{"formula": "delafossite CoPtO₂", "case": "substitutional Mn on the Pt site, substituted fraction x = 1/7", "xc": "DFT (r2SCAN)", "substitution energy E_sub [eV]": -1.77}
{"formula": "Al₃Ag₅Sr₂", "sg": "C222, no. 21", "case": "substitutional Cd on the Ag site (site 4 of 4), substituted fraction x = 1/15", "xc": "PET-OMat-S (machine-learned potential)", "substitution energy E_sub [eV]": 0.03}
{"formula": "D022 VAl3", "sg": "I4/mmm", "case": "Co substituting for V, 1 in 9", "xc": "DFT (LDA)", "substitution energy E_sub [eV]": 0.73}
{"formula": "A15 IrTi₃", "case": "substitutional Cu on the Ti site, substituted fraction x = 1/24", "xc": "DFT (r2SCAN)", "substitution energy E_sub [eV]": 0.48}
{"formula": "AgSbS", "sg": "Pnma", "case": "P substituting for S, 1 in 8", "xc": "r²SCAN+rVV10", "substitution energy E_sub [eV]": 1.16}
{"formula": "Sn₄Ga₂In₅", "sg": "C2/m, no. 12", "case": "substitutional Pb on the Sn site (8-fold site), substituted fraction x = 1/12", "xc": "WC", "remark": "doubtful: it includes the strain energy of another functional's geometry", "substitution energy E_sub [eV]": 0.10}
{"formula": "Bi₂Cu₂LaS₂O₄", "sg": "C2/m, no. 12", "case": "substitutional B on the S site, substituted fraction x = 1/8", "xc": "DFT (LDA)", "remark": "doubtful: it includes the strain energy of another functional's geometry", "substitution energy E_sub [eV]": 2.65}
{"formula": "VGdO₄", "sg": "I4₁/amd, no. 141", "case": "substitutional Ba on the Gd site, substituted fraction x = 1/6", "xc": "DFT (r2SCAN)", "substitution energy E_sub [eV]": 5.46}
{"formula": "HgCd₂Mg₃S₆", "sg": "P3m1, no. 156", "case": "substitutional Li on the Hg site, substituted fraction x = 1/4", "xc": "PET-OMat-S (machine-learned potential)", "substitution energy E_sub [eV]": -1.71}
{"formula": "VZr₂S₄Te₂", "case": "substitutional Cl on the Te site (next to 2 V and 1 Zr) in a sheet, substituted fraction x = 1/6", "xc": "DFT (PBEsol)", "remark": "doubtful", "substitution energy E_sub [eV]": -1.80}
{"formula": "K2ScTlI6", "sg": "R3", "case": "Se substituting for I (site 2 of 2), 1 in 24", "xc": "hybrid DFT (HSE06)", "substitution energy E_sub [eV]": 1.69}
{"formula": "La2InBi5", "sg": "Cmmm", "case": "Hg substituting for In, 1 in 4", "xc": "BEEF-vdW", "remark": "doubtful: it includes the strain energy of another functional's geometry", "substitution energy E_sub [eV]": 0.19}